First-principles data

Crystal, Space group, Case, observed, Functional, Remark, Result
(101)-oriented tetragonal Cs2PoCl2Br4 surface, I4/mmm, 12.5 Å film, -, HSE06, -, calculated smallest direct gap 3.789 eV
(11-20)-oriented rhombohedral LuCuO2 surface, R-3m, 3.4 Å film, -, PBEsol, -, electron affinity 2.7 eV
orthorhombic Al3InSbTe3, Immm, -, -, PBEsol, -, energy of formation -0.2 eV/atom
tetragonal V4CrMn3, P4/mmm, -, -, SevenNet-0 (machine-learned potential), -, energy of formation -0.2 eV/atom
Y3Au4Ga2, C2/m, "(001) surface, 7.7 Å film", -, r²SCAN+SOC, -, work function 4.0 eV
rhombohedral vanadium monoxide, R-3m, -, -, r2SCAN, -, density of states within about 0.2 eV of the Fermi level 0.669 states/eV per atom; mean Fermi velocity 4.688 10⁵ m/s
tetragonal NbRuRhAl, P4mm, -, -, PET-OMat-S (machine-learned potential), without LO-TO splitting, top optical phonon 341 cm-1
HfZr4Zn5, P4/mmm, "(110) surface, 9.3 Å film", -, MACE-MPA-0 (machine-learned potential), -, surface energy 1.6 J/m2
Sn3GeS4Se4, Pm, -, -, r²SCAN+D3(BJ), -, energy of formation -0.4 eV/atom
TaNi4Ga, C2/m, "(010) surface, 15.5 Å film", -, r²SCAN+rVV10, -, density of states within about 0.2 eV of the Fermi level 0.634 states/eV per atom
trigonal WMoSi2C4, P3m1, -, -, PBEsol, without LO-TO splitting, top optical phonon 817 cm-1
orthorhombic RhPt2B, Pmmn, "neutral Pt on the Rh site, 32-atom cell", -, r²SCAN+SOC, -, density of states within about 0.4 eV of the Fermi level 0.614 states/eV per atom
tetragonal Ga4N2AsSb, P-4m2, "P atom occupying a Sb lattice site, 1 in 4", -, LDA, doubtful: it includes the strain energy of another functional's geometry, substitution energy -1.0 eV
FrIBrCl, R3m, "neutral Cl interstitial, 32-atom cell, from the pure elements", -, r2SCAN, -, defect formation energy 0.9 eV
alpha-Ga2O3, R-3c, "Se substituting for O, 1 in 24", "undoped Ga2O3 (α, corundum, R-3c): band gap = 5.1 eV", r²SCAN+D3(BJ), -, calculated widest gap near the Fermi level 2.427 eV; calculated gap between filled and empty levels 2.427 eV
LaZnNiGe2, I-4m2, -, -, LDA, -, density of states within about 0.2 eV of the Fermi level 0.299 states/eV per atom
TaPd6Cu5, -, "(010) film, about 12 Å thick ({110} on the underlying tetragonal axes), with Ag for the outermost Cu", -, HSE06, -, density of states within about 0.2 eV of the Fermi level 0.242 states/eV per atom
Ga2AlBAs4, R3m, "(11-20) surface, 5.8 Å film", -, HSE06, -, electron affinity 4.3 eV
(10-10)-oriented rhombohedral PtAl4Si surface, R-3m, 7.3 Å film, -, PBEsol, -, surface energy 1.3 J/m2
SnSi3C2Ge2, Pm, "neutral Si vacancy (site 6 of 6), 32-atom cell", -, HSEsol, -, density of states within about 0.4 eV of the Fermi level 0.108 states/eV per atom
rhombohedral Ni3Cu3S8, R-3m, "neutral Cu on the Ni site, 28-atom cell, from the pure elements", -, r2SCAN, -, defect formation energy 1.1 eV
MgZn6S7, R3m, "As substituting for S (site 7 of 7), 1 in 21", -, HSE06, doubtful, calculated gap between filled and empty levels 0.965 eV
rhombohedral Ba3Pt7Cu2, R-3m, "neutral Ba vacancy (20-fold site), 36-atom cell, from the pure elements", -, r²SCAN+SOC, doubtful: it includes the strain energy of another functional's geometry, defect formation energy 3.8 eV
(010)-oriented orthorhombic TaNb2 surface, Cmmm, 6.9 Å film, -, r2SCAN, -, work function 4.8 eV